Q: What does DFT (PBEsol) give for ordered Ba<sub>0.5</sub>Sr<sub>1.5</sub>MgAs<sub>2</sub> in Cm (under uniaxial strain of +1.5% in the [001] direction, other dimensions fixed)?
A: The total energy per atom referenced to zero strain is 1.247 meV per atom and the uniaxial tensile stress (negative in compression) is 0.911 GPa.

Q: What does DFT-LDA give for ZrGeO<sub>4</sub> in I4<sub>1</sub>/a ((100) biaxial strain, ε<sub>∥</sub> = +1.6%, ε<sub>⊥</sub> = 0)?
A: The total energy per atom referenced to zero strain is 7.867 meV per atom and the average in-plane normal stress (+ tensile, − compressive) is 7.913 GPa.

Task: estimate the MS-B86bl result for ordered Ga<sub>0.75</sub>Al<sub>0.25</sub>P<sub>0.25</sub>As<sub>0.75</sub> in Amm2 (under biaxial strain of +0.75% in the (001) plane).
Answer: total energy per atom referenced to zero strain 1.145 meV per atom and average in-plane normal stress (+ tensile, − compressive) 0.975 GPa

Task: estimate the DFT (PBEsol) result for TiGeO4 in I-4m2 (+2.4% biaxial strain in the (001) plane, other dimensions held).
Answer: total energy per atom referenced to zero strain 15.83 meV per atom and average in-plane normal stress (+ tensile, − compressive) 9.396 GPa

Q: What does r2SCAN+rVV10+SOC give for SnPbSSe in P2/m ((010) biaxial strain, ε<sub>∥</sub> = +1.6%, ε<sub>⊥</sub> = 0)?
A: The total energy per atom referenced to zero strain is 5.338 meV per atom and the average in-plane normal stress (+ tensile, − compressive) is 1.914 GPa.

Task: estimate the GFN1-xTB (tight binding) result for wurtzite InAs (under uniaxial strain of +1.6% in the [0001] direction, other dimensions fixed).
Answer: total energy per atom referenced to zero strain 2.011 meV per atom and uniaxial tensile stress (negative in compression) 1.435 GPa

Task: estimate the r2SCAN meta-GGA result for ilmenite-type SnZnO<sub>3</sub> (under biaxial strain of +1.5% in the (0001) plane).
Answer: total energy per atom referenced to zero strain 5.909 meV per atom and average in-plane normal stress (+ tensile, − compressive) 5.471 GPa

Task: estimate the PBEsol+U result for InZn<sub>2</sub>AgO<sub>4</sub> in I-42m (-3% [110] uniaxial strain).
Answer: total energy per atom referenced to zero strain 3.494 meV per atom and uniaxial tensile stress (negative in compression) -2.752 GPa

Task: estimate the DFT-LDA result for β-TeO<sub>3</sub> (under biaxial strain of -0.8% in the (10-10) plane).
Answer: total energy per atom referenced to zero strain 1.512 meV per atom and average in-plane normal stress (+ tensile, − compressive) -2.285 GPa

Q: What does DFT (PBEsol) give for zinc-blende HgS (under biaxial strain of +3% in the (001) plane)?
A: The total energy per atom referenced to zero strain is 5.522 meV per atom and the average in-plane normal stress (+ tensile, − compressive) is 1.180 GPa.

Task: estimate the r2SCAN meta-GGA result for In<sub>3</sub>AlN<sub>2</sub>PAs in P1 (-2% [001] uniaxial strain).
Answer: total energy per atom referenced to zero strain 2.950 meV per atom and uniaxial tensile stress (negative in compression) -2.442 GPa

Q: What does DFT (PBEsol) give for ordered Cs<sub>0.25</sub>K<sub>0.75</sub>H in I4/mmm (under biaxial strain of +2.4% in the (001) plane)?
A: The total energy per atom referenced to zero strain is 2.593 meV per atom and the average in-plane normal stress (+ tensile, − compressive) is 0.663 GPa.

Task: estimate the DFT-LDA result for ordered In<sub>0.5</sub>Al<sub>0.5</sub>P in P3m1 (under biaxial strain of +3% in the (0001) plane).
Answer: total energy per atom referenced to zero strain 19.63 meV per atom and average in-plane normal stress (+ tensile, − compressive) 4.650 GPa

Task: estimate the MEAM (force field) result for FeMn<sub>5</sub> in P-62m ([11-20]–[1-100] shear strain: +3.38%).
Answer: total energy per atom referenced to zero strain 1.705 meV per atom and τ 1.309 GPa

Task: estimate the MEAM (force field) result for L12 Ni<sub>3</sub>Cr (+2% [001] uniaxial strain).
Answer: total energy per atom referenced to zero strain 1.736 meV per atom and uniaxial tensile stress (negative in compression) 2.557 GPa

Task: estimate the HSE06 hybrid DFT result for beta-MnB ((100) biaxial strain, ε<sub>∥</sub> = +2%, ε<sub>⊥</sub> = 0) (remark: doubtful).
Answer: total energy per atom referenced to zero strain 9.491 meV per atom and average in-plane normal stress (+ tensile, − compressive) 7.636 GPa